We ran ωB97M-V/SMD//B3LYP-D4 on neutral hydrolysis in water of the Ti–O bond in the Ti silicate cluster model TiF₃–OSi(OH)₃ (3 extra explicit H2O, pure water, hydrolysis reaction) (remark: this method missed its lab check; rough, as its top isn't a saddle; the metal has fewer neighbors than in many solids, so may react far more easily than its film; the metal may hold too few waters; ωB97M-V's barriers on metals are below measured ones; forms with a further bridge, which can be much lower, were left out) and found that its Gibbs energy of activation at 25 °C taken as the largest increase from the reactants or any preceding minimum is 39.7 kJ/mol and its log10 k (Eyring, per bond, k in s⁻¹, 25 °C, pure water) is 5.8.
We ran DD-PBE0 on HSE06 geometries on a defect pair of an In substitutional on Hf and a S substitutional on O in monoclinic HfO₂ (charge 0, spin 1/2, on the O site with 3 Hf at a mean 2.08 Å, about C1 symmetry, nucleus: Hf with 6 O at 2.04 to 2.22 Å and 1 S at 2.84 Å, 2.84 Å from the atom with the most spin) (remark: this charge is never the stable one; the isotropic part lacks core polarization) and found that its isotropic hyperfine coupling constant of ¹⁷⁷Hf is 9.49 MHz and its axial part (A∥ − A_iso)/2 of the ¹⁷⁷Hf hyperfine tensor is 3.70 MHz.
When a Ti atom (in Cl3Ti; bonded to 3 Cl, and to O of the surface) of the adsorbed product of the step O-H* + TiCl4 → O-TiCl3* + HCl on GaAs(110) slab with each top Ga terminated by a single OH and each top As by a single H (at a coverage of 0.74/nm²) is calculated with r2SCAN ΔSCF on r2SCAN+rVV10 geometries (remark: its lab check passed, but had no case like this; the surface is metastable, as it has a lower form; its calibration, in a metal, may not carry over; the product may have lower forms; less sure, as electrons probably drifted into a level that the hole pulls down; less sure for a transition metal in a compound), the Ti 2p3/2 binding energy (referenced to the vacuum level of the adsorbate-free surface, calibrated to one measured line) is 462.21 eV.
When the reaction Si-O + HBr → Si-Br + H-O of one molecule with one Si-O bond in HfSiO₄ (amorphous) (single typical site: bond length 1.6 Å, Si under attack with 4 O neighbors, departing O with 2 Si neighbors and a bond angle of 131°) is calculated with rev-vdW-DF2 on r2SCAN+rVV10 geometries (remark: the same calculation in r2SCAN+rVV10 missed its lab check on reaction energies; a learned potential made the glass; the search is unsure in glasses with a metal; the molecule splits at another bond first; the attacked bond doesn't fully break), the energy change on reaction, starting from the free gas and the gas-free glass (negative when favoured) is 1.50 eV.
When an O atom (bonded to 1 In, 1 Ga and 2 Zn at 1.84 to 2.21 Å) in amorphous In-Ga-Zn-O (In:Ga:Zn = 2:1:2) (defect-free, melt-quenched sample 6) is calculated with DFT (r2SCAN) (remark: such values missed their lab check; a learned potential made the glass), the ¹⁷O C_Q is -2.33 MHz and the EFG asymmetry parameter η is 0.11.
When the reaction Cu(hfac)2* → Cu(hfac)* + hfac* on Al/Cu-terminated θ-CuAl2(101) (hfac: hexafluoroacetylacetonate) is calculated with harmonic transition-state theory on r2SCAN+rVV10//rev-vdW-DF2 (remark: the same calculation in rev-vdW-DF2 missed its lab check on barriers; a bond is so stretched that an adsorbate may be little more than its pieces; the program warned about an electronic state; it probably has a faster way to split; no saddle was found on the path; further bonds break past the saddle), the log10 kf(200 °C) in s⁻¹ is 13.0, the log10 kf(300 °C) in s⁻¹ is 13.1 and the log10 kf(400 °C) in s⁻¹ is 13.1.
When a Ga atom (neighbours O at 1.83, 1.85 and 1.89 Å; H at 1.65 Å; nearest metal Ga at 3.19 Å; 1.64 Å from the defect) at an O vacancy holding one H (charge +1; as H on metal; the missing O was bonded to 1 In and 2 Ga; nearest metals Ga at 1.6 Å, In at 2.2 Å, Ga at 2.8 Å, In at 3.4 Å and Ga at 3.6 Å) in amorphous In-Ga oxide (In:Ga = 1:1) is calculated with LAK on r2SCAN geometries (remark: such values missed their lab check; a learned potential made the glass; includes a lasting rearrangement of the glass), the gallium-71 quadrupolar coupling C_Q is 12.0 MHz and the EFG asymmetry parameter η is 0.28.
We ran DFT (r2SCAN) on an In atom (bonded to 6 O at 2.15 to 2.25 Å) in amorphous In-Ga-Zn-O (In:Ga:Zn = 4:1:1) (defect-free, melt-quenched sample 7) (remark: such values missed their lab check, which had only other elements; a learned potential made the glass) and found that its ¹¹⁵In nuclear quadrupole coupling constant (C_Q) is 168 MHz and its EFG asymmetry parameter η is 0.84.
We ran RPBE//rev-vdW-DF2 on the reaction SiH₂I₂* → SiH₂I* + I* on Co/Si-terminated CoSi(100) precovered with 1.9 (EtCp) per nm² (supercell area of 1.56 nm²) (remark: it may split as it lands; the barrier may be too low, as DFT didn't follow the whole path) and found that its Ea from the adsorbed reactant is 0.79 eV.
When an H atom (neighbours In at 1.82 Å (which has 3 O); nearest O at 2.70 and 2.77 Å) at an O vacancy with one H 2.5 Å away (charge -1; as H on metal; the missing O was bonded to 4 In; the metals nearest to the vacant site are In at 1.9 Å, In at 2.0 Å, In at 2.5 Å, In at 2.7 Å and Ga at 3.6 Å) in a-InGaZnO₄ at a low density of 5.53 g/cm³ is calculated with HSE06 on r2SCAN geometries (remark: such values missed their lab check, which had only other elements; a learned potential made the glass; metals trap two of the electrons, and in HSE06 such forms are almost never as stable as charge +1; includes a lasting rearrangement of the glass), the ²H quadrupole coupling constant C_Q is 0.046 MHz and the EFG asymmetry parameter η is 0.07.
When Si on La's site next to a vacancy of La in hexagonal La2O3 [P-3m1] (charge -2, C1 but nearly Cs symmetry, local vibrational mode: the 2nd highest of 5, mainly a stretch of O-Si) is calculated with PBEsol at r2SCAN's lattice (remark: its lab check passed, but had no case like this), the harm. freq. is 802 cm^-1.
We ran r2SCAN-D4//ωB97X-D3(BJ) on the reactant complex of the gas-phase protolysis Sn(N(CH3)2)4 + CH3OH → Sn(N(CH3)2)3(CH3O) + HN(CH3)2 (singlet) (remark: not checked against measurements) and found that its relative enthalpy ΔH at 298 K (isolated reactants taken as zero) is -33.7 kJ/mol.
When an O vacancy in amorphous In-Ga-Sn-Zn oxide (In:Ga:Sn:Zn = 2:1:1:2) (Fermi level at the conduction band edge, relative to ½O₂) is calculated with hybrid DFT (HSE06) (remark: a learned potential made the glass; not checked against measurements), the std. dev. of formation energy over sites, q = +2 is 0.73 eV.
When a Zn atom (bonded to 4 O; 3.21 Å from the defect) at interstitial H (charge -1; as a hydroxyl; nearest metals Zn at 2.6 Å, In at 2.7 Å, Ga at 2.8 Å, Zn at 2.8 Å and In at 2.8 Å) in amorphous In-Ga-Zn-O (In:Ga:Zn = 5:1:6) is calculated with DFT (r2SCAN) (remark: such values missed their lab check; a learned potential made the glass; it may ionize in a larger cell; metals trap two of the electrons, and in HSE06 such forms are almost never as stable as charge +1), the electric quadrupole interaction constant C_Q(⁶⁷Zn) is 24.5 MHz and the EFG asymmetry parameter η is 0.67.
When the reaction Ir(Cp)* + O* → Ir(cyclo[CCHCHCHCH])* + OH* on Ir(100) is calculated with r2SCAN+rVV10//rev-vdW-DF2 (remark: the same calculation in rev-vdW-DF2 missed its lab check), the activation energy relative to the separately adsorbed reactants is 1.51 eV.
We ran LAK on r2SCAN geometries on an O atom (bonded to 1 In, 1 Ga and 2 Zn; 3.37 Å from the defect) at an O vacancy (charge +2; the missing O was bonded to 2 Ga and 1 Zn; nearest metals Ga at 2.0 Å, Zn at 2.5 Å, Zn at 3.1 Å, Ga at 3.2 Å and Zn at 3.4 Å) in amorphous In-Ga-Zn-O (In:Ga:Zn = 1:3:6) (remark: such values missed their lab check; a learned potential made the glass; includes a lasting rearrangement of the glass) and found that its ¹⁷O C_Q is -3.45 MHz.
When fluorine trapped by the silicon vacancy in hexagonal vanadium silicide VSi₂ [P6₂22, hexagonal] (F coordination: 2 V + 4 Si, incl. E_f of the Si vacancy, μ_F from F₂(g), μ_Si from elemental Si) is calculated with r2SCAN+rVV10 on rescaled r2SCAN geometries (remark: not checked against measurements), the solution energy without ZPE correction is 0.52 eV and the solution energy including r2SCAN zero-point energy is 0.54 eV.
When an interstitial Ta atom in fluorinated silicate glass (SiOF) containing 7% F (defect charge 0, energetically preferred site of each cell, arithmetic mean over cells) is calculated with HSE06 on r2SCAN geometries (remark: not checked against measurements; the glass is a bond-switching model), the insertion energy relative to an isolated Ta atom is -3.70 eV.
When the reaction O-ZnMe* + NH3 → O-Zn(NH2)* + CH4 (co-reactant's ligand exchange; following O-H* + ZnMe2 → O-ZnMe* + CH4; the grafted Zn is bonded to one O of the surface) on α-cristobalite SiO2(101) with 4.9 single silanols per nm² (1.63 nm² cell) is calculated with HSE06-D3(BJ)//r2SCAN+rVV10 with a CCSD(T) cluster correction (remark: not checked against measurements), the E(pre-reaction complex) − E(surface) − E(gas-phase reactant) is -0.96 eV, the reaction energy with reactants and products at infinite separation is -0.29 eV, the reaction energy ΔEr before product desorption, referenced to the separated reactants is -0.41 eV and the gaseous product desorption energy is 0.11 eV.
We ran DFT (r2SCAN) on an O atom (bonded to 2 In and 1 Ga; 2.39 Å from the defect) at interstitial H (charge -1; as a hydroxyl; nearest metals In at 2.5 Å, In at 2.6 Å, In at 2.6 Å, Ga at 2.7 Å and Zn at 3.0 Å) in amorphous In-Ga-Zn-O (In:Ga:Zn = 5:1:3) (remark: such values missed their lab check; a learned potential made the glass; it may ionize in a larger cell; metals trap two of the electrons, and in HSE06 such forms are almost never as stable as charge +1) and found that its ¹⁷O C_Q is 5.46 MHz and its EFG asymmetry parameter η is 0.36.
When AlH(CH₃)₂* → AlH(CH₃)* + CH₃* on CH₃-precovered (6.6 nm⁻²) Al/Co-terminated CoAl(110) (supercell area of 0.91 nm²) is calculated with rev-vdW-DF2 (remark: this method missed its lab check on clean surfaces' barriers; the layer rearranges into a higher form than its reference, and a lower one may exist; the saddle has no imaginary mode on a rigid slab), the Ea from the adsorbed reactant is 1.16 eV and the Ea,rev (from separately adsorbed products) is 0.99 eV.
When an ordered monolayer of the phosphonic acid C12H11O3P (R-PO(OH)2 → RPO3H* + H*, R = biphenyl-4-yl, H* on a surface anion) on pristine (101̄0) face of AlN (3.24 × 10¹⁴ molecules/cm², 1 per cell) is calculated with optB88-vdW on rev-vdW-DF2 geometries (remark: this kind of calculation missed its lab check; such changes were mostly too negative; protons moved, so the layer isn't quite the equation's product), the surface-dipole contribution to the work function change on coating (vacuum-level step, no band bending) is 1.08 eV.
When the elementary step AlH(CH₃)₂* → Al(CH₃)₂* + H* on Al₃Ta(110) (Al termination) with CH₃ pre-adsorbed at 8.6 per nm² (supercell area of 1.4 nm²) is calculated with harmonic transition-state theory on r2SCAN+rVV10//rev-vdW-DF2 (remark: the same calculation in rev-vdW-DF2 missed its lab check on clean surfaces' barriers; an adsorbed state may be short-lived; the layer has a lower arrangement that the search missed; the layer rearranges into a higher form than its reference, and a lower one may exist), the log10 kf(200 °C) in s⁻¹ is -3.4, the log10 kf(300 °C) in s⁻¹ is -1.0 and the log10 kf(400 °C) in s⁻¹ is 0.7.
We ran r2SCAN+rVV10 on the reaction Hf(N2H4)* + N2H4(g) → Hf(N2H4)2* at a top Hf atom (originally bonded to 6 F; already out on the surface, 6.3 Å from its lattice site) on fluorinated monoclinic HfO₂(1̄11) surface at a F coverage of 18.3 nm⁻² (reconstructed surface, 1.31 nm² cell) (remark: not checked against measurements; the surface has many rebuilt forms, and lower ones may exist; the surface is metastable, as it has a lower form) and found that its ΔE_uptake of the ligand is -1.85 eV.